| crystal | symmetry | functional | result | experiment |
|---|---|---|---|---|
| Cu3Zr2Zn | P-3m1, No. 164 | PBEsol | density 7.866 g/cm³; mean distance to the nearest neighbour 2.646 Å; lattice constant a 4.417 Å; lattice constant c 5.478 Å; mean distance from Zr to its 8 nearest neighbours 2.707 Å; mean distance from Zn to its 8 nearest neighbours 2.767 Å | - |
| GeO2 | P1, No. 1 | PBEsol | density 2.963 g/cm³; lattice constant a 5.155 Å; lattice constant b 7.444 Å; lattice constant c 7.449 Å | GeO2 (phase not stated): density 4.228 g/cm³ (298 K) |
| KMg2Zn2AsO3 | Amm2, No. 38 | PBE | density 3.609 g/cm³; mean distance to the nearest neighbour 2.115 Å; lattice constant a 4.257 Å; lattice constant b 6.475 Å; lattice constant c 11.40 Å; mean distance from Zn to its 2 nearest neighbours 1.992 Å | - |
| Al8AsP3Sb4 | R3m, No. 160 | PBEsol | density 3.619 g/cm³; mean distance to the nearest neighbour 2.461 Å; lattice constant a 8.252 Å; lattice constant c 20.32 Å; mean distance from As to its 4 nearest neighbours 2.502 Å; mean distance from P to its 4 nearest neighbours 2.444 Å | - |
| Ga4AlN5 | Imm2, No. 44 | PBE | density 5.408 g/cm³; mean distance to the nearest neighbour 1.942 Å; lattice constant a 3.197 Å; lattice constant b 15.99 Å; lattice constant c 4.517 Å; mean distance from N to its 4 nearest neighbours 1.957 Å | - |
| Li2AsPSe4 | P1, No. 1 | PBE | density 4.037 g/cm³; mean distance to the nearest neighbour 2.432 Å; lattice constant a 5.580 Å; lattice constant b 5.594 Å; lattice constant c 6.765 Å; mean distance from As to its 3 nearest neighbours 2.470 Å | - |
| RuRh3 | Imm2, No. 44 | PBE | density 12.16 g/cm³; mean distance to the nearest neighbour 2.674 Å; lattice constant a 2.721 Å; lattice constant b 8.722 Å; lattice constant c 4.716 Å; mean distance from Ru to its 12 nearest neighbours 2.702 Å | - |
| Co4Pt2TiNiAl8 | Imm2, No. 44 | PBE | density 7.495 g/cm³; mean distance to the nearest neighbour 2.496 Å; lattice constant a 6.561 Å; lattice constant b 7.975 Å; lattice constant c 8.031 Å; mean distance from Ni to its 14 nearest neighbours 2.744 Å | - |
| K4Mg4SbAs3 | I4mm | PBEsol | density 2.996 g/cm³; mean distance to the nearest neighbour 2.979 Å; lattice constant a 6.497 Å; lattice constant c 15.76 Å; mean distance from As to its 4 nearest neighbours 2.724 Å; mean distance from Sb to its 4 nearest neighbours 2.884 Å | - |
| LaIn2Ga4 | Cmm2, No. 35 | PBEsol | density 7.004 g/cm³; mean distance to the nearest neighbour 2.683 Å; lattice constant a 8.642 Å; lattice constant b 8.927 Å; lattice constant c 7.958 Å; mean distance from In to its 5 nearest neighbours 2.798 Å | - |
| Al3InO6 | Cm, No. 8 | PBE | density 4.450 g/cm³; mean distance to the nearest neighbour 1.834 Å; lattice constant a 12.40 Å; lattice constant b 3.070 Å; lattice constant c 5.865 Å; β of the conventional cell 102.8 ° | - |
| Ca6SnGeO2 | Fm-3m | PBEsol | density 3.639 g/cm³; mean distance to the nearest neighbour 2.561 Å; lattice constant a 9.460 Å; mean distance from Sn to its 12 nearest neighbours 3.345 Å; mean distance from Ge to its 12 nearest neighbours 3.345 Å | - |
| NaLiTa2O6 | R3, No. 146 | LDA | density 7.029 g/cm³; mean distance to the nearest neighbour 1.971 Å; lattice constant a 5.243 Å; lattice constant c 14.52 Å; mean distance from Ta to its 6 nearest neighbours 1.992 Å | - |